DFT results

According to WC, a slab cut parallel to the (0001) plane of Sb (ca. 11 Å thick, outermost antimony exchanged for arsenic) has a calculated bandgap of 0.00 eV.
According to DFT-LDA, a Cu(311) slab (Fm-3m) (t_film = 17.0 Å) has a DOS near EF (about ±0.2 eV) of 0.288 states/eV per atom.
According to r2SCAN meta-GGA, Li(i)× in ZrTe2 (P-3m1) (27-atom simulation cell, Te-rich chemical potentials) (remark: doubtful: it includes the strain energy of another functional's geometry) has a defect formation enthalpy ΔHf of -1.33 eV.
According to PBE+D3(BJ), S substituting for N (next to 4 Ga) in Ga2AlN3 (I-4m2) (1 in 15) (remark: doubtful) has a cell spin magnetic moment of 0.217 Bohr magnetons and a largest local spin magnetic moment μ_spin of 0.011 Bohr magnetons.
At the DFT (PBE) level, a slab cut parallel to the (11-20) plane of NiCoGeSi3 (ca. 8 Å thick, outermost cobalt exchanged for iridium) shows a mean nearest-neighbour distance of 2.357 angstrom, an out-of-plane distance between the outermost atoms of 6.380 angstrom and a dNN between a substituted site and the rest of the film of 2.397 angstrom.
According to DFT (PBE), Sb(Ga)× (next to 2 As and 2 Sb) in Ga3As2Sb (Cm) (relative to the pure elements, supercell of 30 atoms) has a defect formation enthalpy ΔHf of 2.03 eV.
At the DFT (PBEsol) level, ordered WSe1.25Te0.75 (P3m1) shows a calculated electronic gap between occupied and empty levels of 0.020 eV.
At the PBE+U level, Ba2SbVO6 (Fm-3m) shows a net magnetization of 0.20 μB per atom.
At the MACE-MPA-0 (machine-learned potential) level, TiNbO4 (Cmmm) shows a volume per atom of 11.5 Å^3/atom.
According to r2SCAN meta-GGA, ordered Ta0.5Nb0.5C (P-6m2) has a lattice constant a of 3.053 angstrom, a c lattice constant of 5.733 angstrom, a density ρ of 10.69 g/cc, a mean nearest-neighbour distance of 2.269 angstrom and an average distance between Nb and its 6 nearest neighbours of 2.278 angstrom.
According to DFT-LDA, a CuCa2O2Cl2(100) slab (I4/mmm) (t_film = 9.5 Å) has a specific surface energy of 1.04 J/m².
According to MACE-MPA-0 (machine-learned potential), Br(I) (3-fold site) in Cr5P4I4 (P3m1) (sublattice concentration 1/8) has a substitutional energy of -0.70 eV.